Simulation summary

Co4PtGa5 (R-3m) by r2SCAN => enthalpy of formation -0.26 eV per atom
FeTaN2 (P6_3/mmc) by r2SCAN => enthalpy of formation -0.69 eV per atom
LaSiAsPH (Pca21) by r2SCAN => enthalpy of formation -0.79 eV per atom
AcAuSn (F-43m) by r2SCAN => enthalpy of formation -0.88 eV per atom
Sr3PbSeS3 (P4/mmm) by r2SCAN+rVV10 => enthalpy of formation -2.01 eV per atom
Ta4GeC3 (P6_3/mmc) by r2SCAN+rVV10 => enthalpy of formation -0.63 eV per atom
MgS2O6Cl2 (P-3) by optB86b-vdW => enthalpy of formation -1.53 eV per atom
KCu2ScB2S6 (P-3) by HSEsol => enthalpy of formation -0.94 eV per atom
TlCrV3O8 (Cm) by r2SCAN+U => enthalpy of formation -2.29 eV per atom
MgHfAlB6 (P6mm) by r2SCAN => enthalpy of formation -0.43 eV per atom
La12Ni5Bi (Immm) by r2SCAN => enthalpy of formation -0.32 eV per atom
ScSbS3 (R3c) by r2SCANh => enthalpy of formation -1.21 eV per atom
Ba2TaO4 (P4/mmm) by r2SCAN => enthalpy of formation -3.04 eV per atom
ZnGaON (P3m1) by HSEsol => enthalpy of formation -1.14 eV per atom
ZnMnS2 (Pna2_1) by HSE06 => enthalpy of formation -1.08 eV per atom
CoGeTe4 (P-3m1) by r2SCAN+D4 => enthalpy of formation -0.03 eV per atom
Bi2GeS4 (Pnma) by r2SCAN => enthalpy of formation -0.33 eV per atom
CaMn(CO3)2 (P-3) by r2SCAN+U => enthalpy of formation -2.09 eV per atom
sulphur tetrafluoride (P-42_1m) by HSE06+D3 => enthalpy of formation -1.70 eV per atom
In2GeAs (P-4m2) by r2SCAN => enthalpy of formation -0.07 eV per atom
BaBi2Co2O8 (R-3) by r2SCAN+U => enthalpy of formation -1.33 eV per atom
Be2AlCN (R3m) by r2SCAN => enthalpy of formation -0.72 eV per atom
Ba3Nb6Si4O26 (P-62m) by r2SCAN => enthalpy of formation -3.10 eV per atom
Tl2SrTiS4 (I-42m) by r2SCAN+rVV10 => enthalpy of formation -1.31 eV per atom
CsScO(CO3) (P-62m) by r2SCAN+rVV10 => enthalpy of formation -2.48 eV per atom
vanadium monosulfide (P6_3/mmc) by r2SCAN => enthalpy of formation -1.32 eV per atom [measured: formation enthalpy -188 kJ/mol (B8, 298 K)]
LiNbRhIn (F-43m) by r2SCAN+rVV10 => enthalpy of formation -0.44 eV per atom
ordered CdSb0.5As0.5 (P2_1/c) by r2SCAN+rVV10 => enthalpy of formation -0.10 eV per atom
YWO3N (P4_1) by r2SCAN => enthalpy of formation -2.56 eV per atom
Cs2HfO3 (Cmce) by r2SCAN => enthalpy of formation -2.62 eV per atom
BiIn7Sb2Te6 (P1) by HSE06 => enthalpy of formation -0.35 eV per atom
Ni3GeO6 (R3) by r2SCAN+U => enthalpy of formation -1.31 eV per atom